Simulation summary

[r2SCAN ΔSCF on r2SCAN+rVV10 geometries] hydroxylated α-cristobalite SiO2(101) (single silanols, 4.9 OH/nm²), C atom (in C3H9Al; bonded to 3 H and Al; C-Al 2.03 Å) of the adsorbed product of the step O-SiMe3* + Al2Me6 → O-Al2Me5* + SiMe4 (earlier: SiMe3(NMe2) binds at O-H and loses NMe2 as HNMe2), adsorbed at an areal density of 0.61/nm² (remark: not checked against measurements; the product may have lower forms): core-level C 1s binding-energy shift (relative to C bonded to 3 H and Al in gaseous Al2Me6) = 0.48 eV, initial-state part of the C 1s shift (relative to C bonded to 3 H and Al in gaseous Al2Me6) = 1.36 eV, final-state (screening) part of the C 1s shift (relative to C bonded to 3 H and Al in gaseous Al2Me6) = -0.88 eV